{"compound": "SrRuO3", "space_group": "I4/mcm", "system": "Ir substituting for Ru, 1 in 8", "method": "AM05", "average DOS within approximately ±0.4 eV of the Fermi level [states/eV per atom]": 0.614, "electron spin polarization in an energy window around EF [%]": -13.31, "total spin magnetic moment of the cell [μ_B]": 11.34, "maximum local spin moment [μ_B]": 1.108}
{"compound": "MnFe5Ni", "space_group": "R3m", "system": "Co substituting for Fe (site 4 of 5), 5% Co", "method": "PBEsol", "remark": "doubtful", "average DOS within approximately ±0.4 eV of the Fermi level [states/eV per atom]": 1.424, "electron spin polarization in an energy window around EF [%]": 1.99, "total spin magnetic moment of the cell [μ_B]": 22.67, "maximum local spin moment [μ_B]": 1.873}
{"compound": "PdTe2", "space_group": "P-3m1", "system": "In substituting for Pd, 1 in 9", "method": "rMS-RPBEl", "average DOS within approximately ±0.4 eV of the Fermi level [states/eV per atom]": 0.495}
{"compound": "Ba6PdAg5", "space_group": "#12", "system": "neutral palladium-on-silver antisite defect (Pd_Ag) (next to 8 Ba), 36-atom cell", "method": "HSE06", "average DOS within approximately ±0.4 eV of the Fermi level [states/eV per atom]": 0.677}
{"compound": "Pd3In", "space_group": "#194", "method": "PBEsol", "average DOS within approximately ±0.4 eV of the Fermi level [states/eV per atom]": 0.846}
{"compound": "Ti5Ta5W2", "space_group": "#12", "system": "neutral tungsten-on-tantalum antisite defect (W_Ta) (site 3 of 3), 36-atom cell", "method": "r²SCAN", "average DOS within approximately ±0.4 eV of the Fermi level [states/eV per atom]": 1.245}
{"compound": "Y6Sb2AsTe3", "space_group": "#2", "system": "neutral vacancy on the yttrium sublattice (V_Y) (next to 3 Sb and 3 Te), 36-atom cell", "method": "r²SCAN", "average DOS within approximately ±0.4 eV of the Fermi level [states/eV per atom]": 0.319}
{"compound": "VW2MoSi8", "space_group": "#123", "system": "neutral silicon-on-molybdenum antisite defect (Si_Mo), 48-atom cell", "method": "r²SCAN+SOC", "average DOS within approximately ±0.4 eV of the Fermi level [states/eV per atom]": 0.244}
{"compound": "La7RuPt4", "space_group": "#8", "method": "HSE06", "average DOS within approximately ±0.4 eV of the Fermi level [states/eV per atom]": 0.599}
{"compound": "Ca2Ni4InSb3", "space_group": "C222", "system": "Ba substituting for Ca, 1 in 6", "method": "r²SCAN", "average DOS within approximately ±0.4 eV of the Fermi level [states/eV per atom]": 0.543}
{"compound": "Y4ZnN3", "space_group": "#194", "system": "neutral vacancy on the zinc sublattice (V_Zn), 48-atom cell", "method": "r²SCAN+D3(BJ)", "average DOS within approximately ±0.4 eV of the Fermi level [states/eV per atom]": 0.383}
{"compound": "Ca2LaSe3", "space_group": "P-3m1", "system": "P substituting for Se (next to 3 Ca and 3 La), 1 in 12", "method": "AM05", "average DOS within approximately ±0.4 eV of the Fermi level [states/eV per atom]": 0.264}
{"compound": "Zr5N2", "space_group": "P-1", "method": "r²SCAN", "average DOS within approximately ±0.4 eV of the Fermi level [states/eV per atom]": 0.636}
{"compound": "MnB", "space_group": "Cmcm", "method": "r²SCAN", "average DOS within approximately ±0.4 eV of the Fermi level [states/eV per atom]": 0.339, "electron spin polarization in an energy window around EF [%]": 3.38, "maximum local spin moment [μ_B]": 2.139}
{"compound": "SnGe11", "space_group": "#6", "system": "aluminum replacing germanium (Al_Ge) (site 1 of 11), 1 in 44", "method": "optB86b-vdW", "average DOS within approximately ±0.4 eV of the Fermi level [states/eV per atom]": 0.114}
{"compound": "Zr3Pd2Al", "space_group": "#123", "system": "tantalum replacing zirconium (Ta_Zr) (next to 4 Al, 4 Pd and 4 Zr), 1 in 12", "method": "LDA", "average DOS within approximately ±0.4 eV of the Fermi level [states/eV per atom]": 0.891}